Relaxed structures from a DFT study of the aqueous cleavage of the Mo-O bond of MoO2(OH)-OMoO2OH (a cluster model of MoO3) by OH⁻; 1 further explicit water, hydrolysis

They can include metastable forms and fragments. Learned potentials proposed many of the starting structures.

The reactants' complex (5 H, 2 Mo and 9 O atoms, charge -1, singlet), relaxed in B3LYP-D4 in a continuum of water:
16
pbc="F F F"
O -0.474 1.848 1.602
Mo -0.768 0.172 1.958
O -1.14 -0.016 3.633
O -2.115 -0.379 0.978
O 0.776 -0.836 1.501
Mo 1.704 -1.246 -0.105
O 2.973 -2.376 0.2
O 2.364 0.22 -0.766
O 0.567 -1.917 -1.261
O 0.057 1.84 -1.188
O -1.398 -0.208 -1.533
H -1.82 -0.296 -0.613
H -0.14 2.04 -0.245
H 0.946 1.422 -1.152
H -0.698 -0.941 -1.55
H -0.833 0.673 -1.46

The products' complex (5 H, 2 Mo and 9 O atoms, charge -1, singlet), relaxed in B3LYP-D4 in a continuum of water:
16
pbc="F F F"
O 0.642 -1.064 -1.863
Mo -0.96 -1.573 -1.391
O -1.508 -2.819 -2.452
O -0.924 -2.262 0.371
O -2.043 -0.196 -1.468
Mo -0.436 1.488 1.561
O -0.786 2.576 2.829
O 1.294 1.788 1.005
O -1.636 1.793 0.181
O -0.592 -0.13 2.115
O 2.556 -0.039 -0.262
H -0.776 -1.587 1.077
H -1.809 1.051 -0.488
H 1.822 1.061 0.497
H 1.892 -0.417 -0.895
H 3.263 0.33 -0.815

The reactants' complex (5 H, 2 Mo and 9 O atoms, charge -1, singlet), relaxed in B3LYP-D4 in a continuum of water:
16
pbc="F F F"
O 1.754 -1.26 1.342
Mo 1.989 -0.04 0.126
O 3.534 -0.227 -0.614
O 1.872 1.678 0.863
O 0.684 -0.303 -1.044
Mo -1.466 -1.046 -0.882
O -1.881 0.419 -0.092
O -2.932 -1.895 -1.08
O -0.651 -2.26 0.318
O -1.175 -0.81 -2.765
O -0.609 2.34 1.482
H 0.955 1.971 1.166
H 0.194 -2.017 0.768
H -0.323 -0.379 -2.952
H -0.84 2.155 2.406
H -1.106 1.673 0.957
